r²SCAN predicts that MgZn2-type SmRu2 has a 5d-projected electron count per Sm site in the occupied bands of 2.2, an occupied Sm 5d band centre relative to EF of -2.34 eV, a 4d-projected electron count per Ru site in the occupied bands of 7.2 and an occupied Ru 4d band centre relative to EF of -2.38 eV.

r2SCAN+rVV10 gives triclinic C16H14ClNO4 (space group P-1, no. 2) a 2p-projected electron count per N site in the occupied bands of 3.6, an occupied N 2p band center relative to the valence band maximum of -5.53 eV, a 3p-projected electron count per Cl site in the occupied bands of 5.0 and an occupied Cl 3p band center relative to the valence band maximum of -3.05 eV.